We ran rev-vdW-DF2 on the band of the umbrella of CH3 bonded to N (mixed with the antisymmetric deformation of CH3 bonded to N; 7 modes per cell) at the reacting site after the step Mg-O-H* + Hf(NMe2)4 → Mg-O-Hf(NMe2)3* + HNMe2 (earlier: MgCp2 binds at O-H and loses Cp as CpH, then H2O replaces the grafted group's Cp with OH, releasing CpH) on α-cristobalite SiO2(101) with 4.9 single silanols per nm² (1.6 nm² cell) (remark: such values missed their lab check in r2SCAN+rVV10; the product may have lower forms) and found that its intensity-weighted band center in the harmonic approximation is 1412 1/cm.